First-principles data

## LiRuCl6 (P-1)
optPBE-vdW results
remark: doubtful: it includes the strain energy of another functional's geometry
E_form: -0.97 eV atom⁻¹

## CaRhNiSi2 (I-4m2)
LDA results
D(E) averaged from about 0.2 eV below to about 0.2 eV above EF: 0.549 states/eV per atom